Calculated properties

Formula; Symmetry; Case; Functional; Remark; Result
trigonal CsZnBiF₆; P312; -0.5% isotropic strain within the (10-10) plane; HSE; -; calculated smallest direct gap 6.176 eV
cubic Mg₂YAg; F-43m; -; SevenNet-l3i5 (machine-learned potential); -; formation energy -0.18 eV per atom
hexagonal SrPtP; P-6m2; -; PET-OMAD-S (machine-learned potential); without LO-TO splitting; highest zone-center phonon frequency 335 cm⁻¹
rhombohedral ordered MgS₀.₄Se₀.₄Te₀.₂; R3m; -; r²SCAN; without LO-TO splitting; highest zone-center phonon frequency 392 cm⁻¹
monoclinic ScBiO₄; P2/c; -; r²SCAN; -; mean electron effective mass 0.40 electron masses
KAlTe2; C2; on the lattice of KAlSe2; DSH; -; calculated band gap 2.95 eV
cubic MgAl₃O; Pm-3m; -; TM; -; density of states within about 0.2 eV of the Fermi level 0.805 states/eV per atom
Ni3AgAu2In6; R-3; +4.5% biaxial strain in the (0001) plane, other dimensions held; r²SCAN; -; "density of states within about 0.4 eV of the Fermi level 0.473 states/eV per atom; energy relative to the unstrained cell 43.25 meV/atom; mean in-plane stress, positive in tension 6.864 GPa"
tetragonal ordered Ga₀.₂Al₀.₈P; I-4m2; -; GGA-PBEsol; -; static dielectric constant 10.9
tetragonal Ba₃Zn; P4/mmm; -; HSE; -; "density of states within about 0.4 eV of the Fermi level 1.019 states/eV per atom; highest zone-centre vibration of the computed cell 95.24 cm⁻¹"
monoclinic NiTa₂S₂O₄; Cm; -; GGA-PBEsol; doubtful; formation energy -1.72 eV per atom
Au2Ni2AsP; P4mm; -; PET-OMat-S (machine-learned potential); doubtful: the cell is unstable against strain in DFT; "elastic constant C11 137.7 GPa; elastic constant C12 87.02 GPa; elastic constant C13 107.8 GPa; elastic constant C33 205.3 GPa; elastic constant C44 -42.63 GPa"